Calculated properties

With r2SCAN+rVV10, we obtain for Ni (111) bonded to MoN (0001) an ideal work of separation (W_sep) of 3.63 J/m², a work of adhesion (lesser of the work of separation and twice the metal surface energy) of 3.63 J/m², a contact angle θ of 62.1 degrees and an interface distance d_int of 1.24 angstrom.
Calculations on orthorhombic perovskite YScO3 (100)/tetragonal ZnSiAs2 (110) with r2SCAN+rVV10 yield a separation work of 1.51 J/m², a shortest distance across the interface of 1.68 angstrom and a dipole potential step across the interface of -1.47 eV.
With r2SCAN+rVV10, we obtain for cubic TiC (100)/trigonal CaMg2As2 (0001) (remark: this method failed a lab check: work of separation) a separation work of 1.17 J/m².
Calculations on monoclinic ZrSe3 (001)/orthorhombic Si2N2O (110) with r2SCAN+rVV10 yield a separation work of 0.230 J/m², a shortest distance across the interface of 1.82 angstrom and a dipole potential step across the interface of -0.777 eV.